crystal; space group; case; functional; remark; electron effective mass m* [m_e]
CsRbPb2Br6; P4/mmm; -; TASK; -; 0.26
orthorhombic copper molybdate (CuMoO4); Cmcm; -; HLE16; -; 4.12
CsAuBr2; P4/nmm; -; HSE12s; -; 0.25
rhombohedral Pb2BaP2O8; R3m; -; OFR2; -; 0.79
Na2MnSiSe4; P-4; -; r²SCAN; doubtful; 2.82
PbSiO3; Amm2; -; WC; -; 0.22
triclinic C3H6N8; P-1; pressurized to 0.5 GPa; r2SCAN+D3(BJ); doubtful; 4.05
monoclinic Ag2SbInTe4; C2; -; GGA-PBEsol; doubtful: it relaxed to a cell whose proportions differ from the given one's by over 8%; 0.25